DFT results

| crystal | case | method | remark | electronic energy of the singlet relative to the triplet [eV] |
|---|---|---|---|---|
| gaseous WMe4 | name: tetramethyltungsten | ωB97M-V//ωB97X-D3(BJ) | the singlet is spin-contaminated, so the true gap is probably about twice this | 0.36 |